Computed values

[the study of doping limits (r2SCAN, against HSE06's band edges)] chalcopyrite CuBS2: n-type doping limit below the CBM = 1.49 eV, p-type doping limit above the VBM = -0.72 eV, lower of the n-type and p-type doping limits = -0.72 eV
[r2SCAN meta-GGA] orthorhombic calcium bismuth niobate(110) surface, alternate slab termination (remark: perhaps lowered by a distortion): surface energy σ = 0.95 J m-2
[r2SCAN meta-GGA] cubic AlY (Pm-3m): volume = 23.3 A^3/atom
[r2SCAN+rVV10] cubic TbLiCs2Cl6 (Fm-3m): volume = 28.1 A^3/atom
[r2SCAN meta-GGA] tetragonal Mo5B3 (I4/mcm), S_{i} center: ΔV_rel(S_i) = 16.0 Å3, ΔM_tot of the cell on adding one S atom = 0.00 Bohr magnetons
[r2SCAN meta-GGA] tetragonal V5SiC2 (I4/mcm), single tantalum impurity atom: E_sol(Ta) = 0.11 eV, ΔH_sol(Ta) at saturation = 0.62 eV, volume change per Ta solute atom = 4.8 Å3
[r2SCAN+rVV10] monoclinic W11Ta5 (Pm): calculated energy band gap = 0.00 eV
[r2SCAN+rVV10] orthorhombic ZrSeCl(001) surface (Pmmn): surface energy σ = 0.14 J m-2